{"compound": "Al4GaIn3As8", "space_group": "Pm", "method": "DFT-HSE06", "lattice constant a [Å]": 8.252, "lattice constant b [Å]": 4.126, "lattice constant c [Å]": 12.38, "β of the conventional cell [°]": 109.4}
{"compound": "Ba2AuN2", "space_group": "C2/c", "method": "DFT-r2SCAN", "lattice constant a [Å]": 15.84, "lattice constant b [Å]": 4.346, "lattice constant c [Å]": 7.357, "density [g/cm³]": 6.692, "mean distance to the nearest neighbour [Å]": 2.221, "β of the conventional cell [°]": 101.6}
{"compound": "IrW2Ta2", "space_group": "I4/mmm", "method": "DFT (LDA)", "density of states within about 0.4 eV of the Fermi level [states/eV per atom]": 0.802}
{"compound": "Sr2NH", "space_group": "Fd-3m", "method": "DFT (LDA)", "volume [Å³/atom]": 18.5}
{"compound": "(10-10)-oriented HgCd2O3 surface", "space_group": "R-3m", "system": "film thickness 5.9 Å", "method": "DFT-HSE06", "theoretical band gap [eV]": 1.05}
{"compound": "Cu3Ni4", "space_group": "I4/mmm", "system": "neutral vacant nickel site (site 2 of 2), 35-atom supercell", "method": "DFT-PBEsol", "density of states within about 0.4 eV of the Fermi level [states/eV per atom]": 1.155, "spin polarisation near the Fermi level [%]": -40.25, "net spin moment of the cell [μB]": 7.943, "largest spin moment on one atom [μB]": 0.458}
{"compound": "(010)-oriented ZrHfGe2 surface", "space_group": "Pmc2_1", "system": "film thickness 10.7 Å", "method": "DFT-HSE06", "density of states within about 0.2 eV of the Fermi level [states/eV per atom]": 0.510}
{"compound": "Cu3AgSr2Sb4", "space_group": "P-4m2", "method": "optB88-vdW", "density of states within about 0.4 eV of the Fermi level [states/eV per atom]": 0.320}
{"compound": "MoNbSSe3", "space_group": "Pmm2", "method": "HISS", "density of states within about 0.4 eV of the Fermi level [states/eV per atom]": 0.292}
{"compound": "(100)-oriented Pd6MnV2 surface", "space_group": "C2/m", "system": "film thickness 8.1 Å", "method": "SevenNet-l3i5 (machine-learned potential)", "surface energy [J/m2]": 1.55}
{"compound": "Zn2HgCdSe4", "space_group": "Pmm2", "system": "lithium substitutional on mercury, 1 of 4 replaced", "method": "DFT-r2SCAN", "substitution energy [eV]": -1.09}
{"compound": "Mo8TaTi3", "space_group": "Immm", "system": "tungsten substitutional on molybdenum (next to 4 Mo, 1 Ta and 3 Ti), 1 of 24 replaced", "method": "DFT-r2SCAN", "density of states within about 0.4 eV of the Fermi level [states/eV per atom]": 0.741}